orthorhombic barium nickel silicide (BaNi2Si2) [Cmcm], neutral Si vacancy defect, at the Si-rich extreme by r2SCAN => formation energy before geometry optimization 2.98 eV, total moment difference (final − initial) 0.0 μB
rock-salt SnAs [Fm-3m], neutral Sn vacancy defect, at the Sn-rich extreme by r2SCAN => formation energy before geometry optimization 1.34 eV
rhombohedral indium tin oxide (In3SnO6) [R-3], neutral In vacancy defect, at the In-rich extreme by r2SCAN => formation energy before geometry optimization 0.89 eV
BaPTe3 [P21/c], neutral Ba vacancy, Ba-rich by r2SCAN+rVV10 => formation energy before geometry optimization 6.74 eV
hexagonal lanthanum indium oxide (LaInO3) [P6_3cm], neutral In vacancy defect, at the In-rich extreme by r2SCAN => formation energy before geometry optimization 9.84 eV, total moment difference (final − initial) 1 μB
monoclinic TaTlOBr2Cl2 [C2], neutral Br vacancy defect, at the Br-rich extreme by r2SCAN+rVV10 => formation energy before geometry optimization 3.41 eV
rock-salt MgSe, neutral Mg vacancy defect, at the Mg-rich extreme by r2SCAN => formation energy before geometry optimization 5.21 eV, total moment difference (final − initial) 0.0 μB
tetragonal yttrium copper antimonide (YCuSb2) [P4/nmm], neutral Y vacancy defect, at the Y-rich extreme by r2SCAN => formation energy before geometry optimization 3.96 eV, total moment difference (final − initial) 0.0 μB
cubic Cu-Ti-Al compound Cu2TiAl [Fm-3m], neutral Ti vacancy defect, at the Ti-rich extreme by r2SCAN => formation energy before geometry optimization 1.63 eV, total moment difference (final − initial) 0.0 μB
L21 AlTiCo2, neutral Co vacancy defect, at the Co-rich extreme by r2SCAN => formation energy before geometry optimization 1.78 eV, total moment difference (final − initial) 1.8 μB
kappa-FeMo4Zr9, neutral Zr vacancy defect, Wyckoff site 12k, x = 0.2, y = 0.4, z = 0.06, zirconium-rich growth by r2SCAN (remark: ends as Fe on Zr's site beside a vacancy of Fe) => formation energy before geometry optimization 3.79 eV, total moment difference (final − initial) 1.3 μB
monoclinic ScBiO3, neutral Bi vacancy defect, at the Bi-rich extreme by r2SCAN => formation energy before geometry optimization 7.95 eV, total moment difference (final − initial) 1 μB
tetragonal ordered Ba0.25Sr0.75TiO3 [I4mm], neutral Ba vacancy defect, at the Ba-rich extreme by r2SCAN => formation energy before geometry optimization 9.99 eV, total moment difference (final − initial) 0.0 μB
rhombohedral As2Te2S [R-3m], neutral Te vacancy defect, at the Te-rich extreme by r2SCAN+rVV10 => formation energy before geometry optimization 2.00 eV, total moment difference (final − initial) 0.0 μB
tetragonal Sc-Co-In compound Sc2CoIn [P4/mmm], neutral In vacancy defect, at the In-rich extreme by r2SCAN => formation energy before geometry optimization 2.12 eV, total moment difference (final − initial) -0.7 μB
shandite-type Sn2Ni3S2, neutral S vacancy defect, at the S-rich extreme by r2SCAN => formation energy before geometry optimization 2.66 eV, total moment difference (final − initial) 0.0 μB